Simulation summary

Task: estimate the vdW-DF3-opt1 result for ZnSnP2 (zinc tin phosphide) in P-4m2 (+1% biaxial strain in the (001) plane).
Answer: E_strained − E_unstrained 1.493 meV per atom and mean in-plane stress σ∥ (positive = tensile) 1.079 GPa

Task: estimate the LDA result for ordered In0.75Ga0.25Te0.5Se0.5 in R3m (+2.25% shear strain between [1-100] and [11-20]).
Answer: E_strained − E_unstrained 1.085 meV per atom and shear stress τ 0.518 GPa